Simulation summary

ωB97M-V//ωB97X-D3(BJ) predicts that the gas-phase dissociative ionization e⁻ + ZrHCl → ZrCl + H⁺ + 2 e⁻ (remark: not checked against measurements; a ground state's spin is unsure) has a thermodynamic energy threshold E_thr at 0 K of 16.58 eV.
B2GP-PLYP-D3(BJ)//ωB97X-D3(BJ) gives the gas-phase ion-pair formation e⁻ + Mo(MeCp)(CO)2 → Mo(CO)2⁺ + MeCp⁻ + e⁻ (remark: not checked against measurements) a thermodynamic energy threshold E_thr at 0 K of 10.08 eV.
B2GP-PLYP-D3(BJ)//ωB97X-D3(BJ) predicts that the gas-phase dissociative electron attachment e⁻ + GaCl2Br → GaCl2 + Br⁻ (remark: not checked against measurements) has a thermodynamic energy threshold E_thr at 0 K of 0.32 eV.
PBE0-D3(BJ)//ωB97X-D3(BJ) predicts that the gas-phase dissociative ionization e⁻ + AlMeI → AlMe⁺ + I + 2 e⁻ (remark: not checked against measurements) has a thermodynamic energy threshold E_thr at 0 K of 10.00 eV.
r2SCAN-D4//ωB97X-D3(BJ) predicts that the gas-phase dissociative electron attachment e⁻ + GeFCl3 → GeCl3⁻ + F (remark: not checked against measurements) has a thermodynamic energy threshold E_thr at 0 K of 1.27 eV.
ωB97M-V//ωB97X-D3(BJ) gives the gas-phase dissociative ionization e⁻ + OiPr → MeCHO⁺ + CH3 + 2 e⁻ (parent molecule: isopropoxyl radical) (remark: not checked against measurements) a thermodynamic energy threshold E_thr at 0 K of 10.36 eV.
ωB97M-V//ωB97X-D3(BJ) predicts that the gas-phase dissociative ionization e⁻ + ZnEt(NEtMe) → ZnEt⁺ + NEtMe + 2 e⁻ (remark: not checked against measurements) has a thermodynamic energy threshold E_thr at 0 K of 9.92 eV.
r2SCAN-D4//ωB97X-D3(BJ) predicts that dissociative electron attachment to gas-phase Se(CF3)Cl forming CF3⁻ and SeCl (remark: not checked against measurements) has a thermodynamic energy threshold E_thr at 0 K of 0.86 eV.
PBE0-D3(BJ)//ωB97X-D3(BJ) predicts that the formation of the GeF(NH2)2⁺/F⁻ ion pair in electron collisions with free GeF2(NH2)2 molecules (remark: not checked against measurements) has a thermodynamic energy threshold E_thr at 0 K of 9.29 eV.
B2GP-PLYP-D3(BJ)//ωB97X-D3(BJ) predicts that the gas-phase dissociative electron attachment e⁻ + CoMe(CO)4 → CoMe(CO)3⁻ + CO (remark: not checked against measurements; the double hybrid and the other functionals disagree; spin-contaminated) has a thermodynamic energy threshold E_thr at 0 K of 1.38 eV.
B2GP-PLYP-D3(BJ)//ωB97X-D3(BJ) predicts that the gas-phase ion-pair formation e⁻ + C3H8 → nPr⁺ (rearranged) + H⁻ + e⁻ (parent molecule: propane) (remark: not checked against measurements) has a thermodynamic energy threshold E_thr at 0 K of 10.88 eV.
B2GP-PLYP-D3(BJ)//ωB97X-D3(BJ) gives the gas-phase dissociative ionization e⁻ + SnF4(thf) → SnF3(thf) + F⁺ + 2 e⁻ (thf: tetrahydrofuran) (remark: not checked against measurements) a thermodynamic energy threshold E_thr at 0 K of 22.15 eV.
PBE0-D3(BJ)//ωB97X-D3(BJ) predicts that the gas-phase dissociative electron attachment e⁻ + SnH(NMe2)2 → Sn(NMe2)2⁻ + H (remark: not checked against measurements) has a thermodynamic energy threshold E_thr at 0 K of 0.68 eV.
r2SCAN-D4//ωB97X-D3(BJ) gives the gas-phase dissociative electron attachment e⁻ + In(C5Me5)Me → In(C5Me5) + CH3⁻ (remark: not checked against measurements) a thermodynamic energy threshold E_thr at 0 K of 0.42 eV.
ωB97M-V//ωB97X-D3(BJ) gives the gas-phase dissociative electron attachment e⁻ + tBuNH2 → CH3C(CH2)(CH3)NH2⁻ + H (parent molecule: tert-butylamine) (remark: not checked against measurements) a thermodynamic energy threshold E_thr at 0 K of 4.04 eV.
ωB97M-V//ωB97X-D3(BJ) gives the gas-phase dissociative ionization e⁻ + AlMe2(SiCl3) → AlMe(SiCl3)⁺ + CH3 + 2 e⁻ (remark: not checked against measurements) a thermodynamic energy threshold E_thr at 0 K of 10.10 eV.